At the r²SCAN level, Ti2TaMoNb2C6 [C2] (-1% biaxial strain in the (001) plane) shows a unit-cell parameter a of 5.341 Å, a cell length b of 9.259 Å, a c of 5.420 Å, a density ρ of 8.269 g/cm3, an average nearest-neighbour interatomic distance of 2.174 Å and a shortest center-to-vertex distance in the Ti coordination polyhedron of 2.162 Å.